DFT results

According to optB88-vdW//rev-vdW-DF2, the dissociation of Ta(NH₃)Br₄* into Ta(NH₃)Br₃* and Br* on N-terminated ε-TaN(101̄1) (remark: this method puts whole depositions too far uphill) has a ΔrE for separately adsorbed species of -1.22 eV.

At the RPBE//rev-vdW-DF2 level, scission of surface-bound CH₂CCHCH into surface-bound C₂H₂ and CH₂C on Ir(111) (remark: not checked against measurements) shows a ΔrE for separately adsorbed species of -0.33 eV.

According to r2SCAN+rVV10, the reaction O-H* + BuCCH → O-(BuCCH·H)* (BuCCH = 1-hexyne) on amorphous Al2O3 with 7.2 OH per nm² (1.11 nm² cell) (remark: not checked against measurements; includes a surface proton's move; one patch of a glass that a learned potential made; other bonds change too; the slab has a lower form) has an energy of the adsorbed products relative to the separated reactants of -0.87 eV.

At the RPBE//rev-vdW-DF2 level, the reaction cyclo[C(CH2CH3)CH2CH2CH2CH]* → cyclo[C(CH2CH3)CH2CH2CHCH]* + H* on Ru(10-15) (remark: not checked against measurements) shows a ΔrE for separately adsorbed species of -0.41 eV.

At the RPBE//rev-vdW-DF2 level, the dissociation of adsorbed NH₃ into adsorbed NH₂ and H on the Al/Co-terminated CoAl(110) surface (remark: not checked against measurements) shows a ΔrE for separately adsorbed species of -0.22 eV.

At the rev-vdW-DF2 level, the reaction of adsorbed Mo(NH₃)Br₃ to form adsorbed Mo(HBr)(NH₂)Br₂ at the molybdenum/nitrogen-terminated (001) face of beta-phase Mo₂N (remark: this method puts whole depositions too far uphill) shows a ΔrE for separately adsorbed species of 1.14 eV.

At the r2SCAN+rVV10//rev-vdW-DF2 level, *SiIOH → *OH + *SiI on the Si-terminated (112) facet of tetragonal-phase WSi₂ (remark: not checked against measurements) shows a ΔrE for separately adsorbed species of -0.30 eV.

At the optB88-vdW//rev-vdW-DF2 level, the reaction Hacac* → acac* + H* on Rh(211) (Hacac: acetylacetone (enol), acac: acetylacetonate) (remark: not checked against measurements) shows a ΔrE for separately adsorbed species of -0.28 eV.

According to rev-vdW-DF2, the reaction Mo(CH3)Cl* → Mo(CH3)* + Cl* on Mo(110) (remark: this method puts whole depositions too far uphill) has a ΔrE for separately adsorbed species of 0.26 eV.

According to ωB97M-V//r2SCAN+rVV10, the reaction O-H* + B2H6 → O-B2H5* + H2 (first ligand exchange) on α-cristobalite SiO₂(101) with single silanols (one OH per surface Si) at 4.9 per nm² (1.63 nm² cell) (remark: not checked against measurements; other bonds change too) has a net reaction energy including product desorption, from separated reactants to separated products of -0.08 eV, an energy of the adsorbed products relative to the separated reactants, before desorption of -0.02 eV and a desorption energy of the gaseous product of -0.06 eV.

According to RPBE//rev-vdW-DF2, fluorine abstraction from adsorbed Al(CH₃CH(CH₂)CH₃)2F by the aluminum/rhodium-terminated (110) face of RhAl to leave Al(CH₃CH(CH₂)CH₃)2 and F on the surface (remark: this method puts whole depositions too far uphill) has a ΔrE for separately adsorbed species of 0.50 eV.

According to r2SCAN+rVV10//rev-vdW-DF2, H loss from SiH₄* to form SiH₃* and H* on the Si-terminated (111) facet of C54-type TiSi₂ already bearing 10.3 Cl adatoms per nm² (1.36 nm² cell) (remark: not checked against measurements; the surface itself rearranges; the layer rearranges into a lower form than its reference; an adsorbed state may be short-lived; the layer has a lower arrangement that the search missed; may include a further rebuilding of the surface) has a ΔrE for separately adsorbed species of 0.11 eV.

According to RPBE//rev-vdW-DF2, the reaction CH3NCH* → CH3N* + CH* on N/Ti-terminated TiN(100) (remark: not checked against measurements) has a ΔrE for separately adsorbed species of 1.14 eV.

At the optB88-vdW//rev-vdW-DF2 level, the reaction cyclo[CH2CH2CHCHCH]* → CpH* + H* on Al-terminated Al3Ta(110) (remark: not checked against measurements) shows a ΔrE for separately adsorbed species of 0.78 eV.

At the r2SCAN+rVV10//rev-vdW-DF2 level, C₂H₆* → 2 CH₃* on the Si-terminated HfSi(210) surface (b < c < a) (remark: not checked against measurements) shows a ΔrE for separately adsorbed species of 0.68 eV.

According to PBE0-D3(BJ) on r2SCAN+rVV10 geometries, the reaction Zr-O + H2O → Zr-OH + H-O of one molecule with one Zr-O bond in amorphous Zr2Al2O7 (at one 2.06 Å bond picked as typical, with the attacked Zr bonded to 8 O, and the leaving O to 3 Zr at angles of 111° and 121° to the bond) (remark: the same calculation in r2SCAN+rVV10 missed its lab check on reaction energies; a learned potential made the glass; other bonds change too; the search is unsure in glasses with a metal; the attacked bond doesn't fully break) has a reaction energy ΔE referenced to the isolated molecule and the bare glass, negative if favorable of 1.60 eV.

According to optB88-vdW//rev-vdW-DF2, F atom transfer from adsorbed Al(CH₃)₂ClF to the Al-terminated RuAl(100) surface, leaving Al(CH₃)₂Cl* (remark: this method puts whole depositions too far uphill) has a ΔrE for separately adsorbed species of 0.30 eV.

According to r2SCAN on r2SCAN+rVV10 geometries, the reaction Si-H + NH3 → Si-NH2 + H2 of one molecule with one Si-H bond in non-crystalline SiCN hydrogenated to 21 at.% H (cell formula Si₄₆N₃₂C₂₆H₂₈) (at one 1.47 Å bond picked as typical, with the attacked Si bonded to 1 H, 2 N and 1 C, and the leaving H to 1 Si) (remark: the same calculation in r2SCAN+rVV10 missed its lab check on reaction energies; the glass is a bond-switching model; this glass's gap and easiest reactions may be those of defects) has a reaction energy (relative to the gas-phase molecule and pristine glass, by-product in the gas phase, negative if exothermic) of 0.28 eV.

At the r2SCAN+rVV10//rev-vdW-DF2 level, HCOO* → HCO* + O* on Cu(111) (remark: not checked against measurements) shows a ΔrE for separately adsorbed species of 1.69 eV.

At the RPBE//rev-vdW-DF2 level, the formation of AlBr₂* and CH₃CH(CH₂)CH₃* from Al(CH₃CH(CH₂)CH₃)Br₂* on the Al₃Ti(110) surface terminated by aluminum (remark: this method puts whole depositions too far uphill) shows a ΔrE for separately adsorbed species of 0.09 eV.

At the rev-vdW-DF2//r2SCAN+rVV10 level, the reaction [C6H4S]H* + RuO4 → [C6H4S]ORuO2(OH)* at a full inhibitor layer of benzenethiol (bound by PhSH + NH2* → C6H5S* + NH3; 3.4 per nm²), less one molecule per cell, on a-Si₃N₄ with 4.3 NH₂/nm² and 4.3 NH/nm² (1.16 nm² cell) (remark: not checked against measurements; its edge-sharing tetrahedra may be unusually reactive; one patch of a glass that a learned potential made; the slab has a lower form) shows an energy of the adsorbed products relative to the separated reactants of -1.23 eV.

At the rev-vdW-DF2 level, the reaction Al(CH3CH(CH2)CH3)2(CH3)* → Al(CH3CH(CH2)CH3)(CH3)* + CH3CH(CH2)CH3* on Al-terminated γ-TiAl(110) (remark: this method puts whole depositions too far uphill) shows a ΔrE for separately adsorbed species of -0.18 eV.

According to RPBE//rev-vdW-DF2, H atom transfer from adsorbed CH₃CH₂CH to the Si-terminated NiSi₂(111) surface, leaving CH₃CH₂C* (remark: not checked against measurements) has a ΔrE for separately adsorbed species of 0.55 eV.

According to rev-vdW-DF2, Al(Me-amd)(C₂H₅)₂* → Al(Me-amd)(C₂H₅)* + C₂H₅* on the Al/Sc-terminated Al₃Sc(111) surface (Me-amd: N,N'-dimethylacetamidinate) (remark: this method puts whole depositions too far uphill) has a ΔrE for separately adsorbed species of -0.28 eV.